Simulation summary

Calculations on a V$_{Cd}^{0}$ center (site 3 of 3) in CsLiCd$_3$O$_4$ (space group No. 8) (27-atom supercell, referenced to the pure elements) with DFT (LDA) (remark: doubtful: it includes the strain energy of another functional's geometry) yield an E$_{form}$ of 4.5 eV.